Computed values

Q: What does r2SCAN meta-GGA give for Al₄NSb₃ [I4̄2m, No. 121]?
A: The average volume per atom is 22.9 Å^3/atom.

Task: estimate the SCAN+rVV10 result for AgAuAl₂O₄ [P6̄m2, No. 187] (superlattice, 1/1 stacking).
Answer: average volume per atom 10.9 Å^3/atom